Calculated properties

BiCmO3 (space group C2/m) | r²SCAN | hole effective mass along [010] 6.2 mₑ | hole band mass in a direction inclined at 6° to [001] 11 mₑ
CrO₄Pd (space group #65) | r²SCAN | enthalpy of formation -1.29 eV atom⁻¹
Ca4BiAsI2 (space group P2/m) | r²SCAN+rVV10 | E_hull 32 meV/atom | cohesive energy per atom 3.66 eV atom⁻¹ | mass per unit volume 4.42 g/cm3 | formation energy per atom including spin-orbit coupling -1.477 eV atom⁻¹
AlGaLaPt₂ (space group #129) | r²SCAN | real permittivity ε′ at 633 nm -4.8 | optical dielectric constant (imaginary part, 633 nm) 13
α-plumbic oxide | GW (G0W0 from HSE06) | calculated minimum direct band gap 0.37 eV | Z(VBM) 0.67 | quasiparticle weight at the conduction band minimum 0.71
Li2UMoO6 (space group P1) | HSE | maximum absolute site-projected moment within Mo spheres 1.02 Bohr magnetons
AgCsHgS₂ (space group #67) | r²SCAN+rVV10 | cell volume per atom 27.8 A^3/atom
praseodymium stannate pyrochlore | r²SCAN | shear modulus G 92.1 GPa | Young's modulus of elasticity 236 GPa | Poisson ratio 0.28 | mass per unit volume 6.90 g/cm3 | bulk modulus B 178 GPa | universal anisotropy index A^U 0.01
CuLuOS (space group #129) | r²SCAN | ⟨q_Bader⟩(Lu) 2.14 e | ⟨q_Bader⟩(Cu) 0.42 e | ⟨q_Bader⟩(O) -1.39 e | ⟨q_Bader⟩(S) -1.17 e
Hf2Te3 (space group P21/m) | r²SCAN+rVV10 | dNN(Hf–Te) 2.83 Å
Br₆InNiTl (space group #149) | HSE | maximum absolute site-projected moment within Ni spheres 1.65 Bohr magnetons
AgLaZn₂ (space group #62) | r²SCAN | orbital-resolved DOS at EF for La 5d (eV⁻¹ per La atom) 1.48 | orbital-resolved DOS at EF for La 4f (eV⁻¹ per La atom) 0.13 | orbital-resolved DOS at EF for Ag 4d (eV⁻¹ per Ag atom) 0.054 | orbital-resolved DOS at EF for Zn 3d (eV⁻¹ per Zn atom) 0.011
Ag₃Ba₂CaSn₄ (space group #115), Sn-119 Mossbauer data | r²SCAN | average isomer shift relative to CaSnO₃ or SnO₂ 2.15 mm/s
Ag₂BaSeSnTe₃ (space group #1) | HSE | calculated VBM–CBM gap 0.66 eV
O₁₂ReSc₆ (space group #148) | HSE | calculated VBM–CBM gap 1.75 eV
PSe₄Sn₅ (space group #139) | r²SCAN+rVV10 | mean Sn Bader volume 22.8 Å³ | mean P Bader volume 26.2 Å³ | mean Se Bader volume 29.1 Å³
Fe₃NNi₂ (space group #213) | r²SCAN | enthalpy of formation -0.07 eV atom⁻¹
LiH₄IO₆·H₂O (space group #2) | r²SCAN+rVV10 shifted to the HSE06 gap | static index of refraction (electronic only) 1.67 | ion-clamped dielectric constant 2.78 | 589 nm refractive index 1.69 | long-wavelength refractive-index anisotropy 0.098 | 589 nm birefringence 0.099 | V-number 50
Cd2SnGeP4 (space group I-4) | r²SCAN shifted to the HSE06 gap | calculated energy difference ΔE (absorption onset minus band gap) 0.15 eV | direct-transition absorption onset at α = 10 × 10⁴ cm⁻¹ 2.40 eV | direct absorption coefficient at 589 nm 5.2 per μm | ideal solar cell efficiency η (thickness L = 0.5 μm, direct absorption) 28.6 %
Al₈Pd₂Sr (space group #12) | r²SCAN | orbital-resolved DOS at EF for Sr 4d (eV⁻¹ per Sr atom) 0.27 | orbital-resolved DOS at EF for Pd 4d (eV⁻¹ per Pd atom) 0.11 | orbital-resolved DOS at EF for Al 3p (eV⁻¹ per Al atom) 0.23
As₂Ba₃P₄Sr₃ (space group #189) | r²SCAN+rVV10 | valence-band separation Ev1 − Ev2 0.00 eV
Fr₃KO₆Te₂ (space group #164) | r²SCAN+rVV10 | effective mass of holes in the a–b plane 27 mₑ | effective mass of holes in the c direction 1.5 mₑ
CsF₄Pu (space group #62) | r²SCAN+U | size of the spin moment per plutonium atom with spin-orbit interaction included 4.22 Bohr magnetons | net spin magnetisation including spin-orbit coupling 4.85 μB per formula unit
AsHSr₂ (space group #14) | r²SCAN+rVV10 | ⟨q_Bader⟩(Sr) 1.41 e | ⟨q_Bader⟩(As) -2.03 e | ⟨q_Bader⟩(H) -0.79 e